Calculated properties

compound; symmetry; case; theory; result
Ba3SrTa2O9; P-3m1, no. 164; -; SevenNet-l3i5 (machine-learned potential); "modulus of rigidity (Hill average) 50.88 GPa; E_Hill 127.7 GPa; c11 187.6 GPa; c12 64.83 GPa; c13 58.24 GPa; c33 92.82 GPa"
Sc3As2Te; P63/mmc; -; r2SCAN+D3(BJ)+SOC; N(E) within ~0.4 eV of EF 0.299 states/eV per atom
HfNb2Ti3C6; C2/m; -; OFR2; N(E) within ~0.4 eV of EF 0.274 states/eV per atom
Ag3NbSe2Te2; Cmm2, no. 35; Zn_Ag defect (site 2 of 2), 1 of 12 replaced; r2SCAN meta-GGA; "net spin magnetic moment per cell 1 μB; maximum local spin moment 0.365 μB"
PbGe2Br6; C2/m, no. 12; 2D sheet, 2 monolayers; DFT-LDA; electron effective mass 0.29 m0
La2YRh4Sb3; P-4m2, no. 115; Y_Rh^{0} defect (site 2 of 3), 30-atom supercell, elemental reference states; DFT (PBEsol); formation energy 0.5 eV
BaIrPdO6; P312, no. 149; -; HSE12s; maximum local spin moment 1.416 μB
Ge2Bi2Se5; P-3m1, no. 164; 2D sheet, 1L nanosheet; HSE06 hybrid DFT; electron affinity 4.8 eV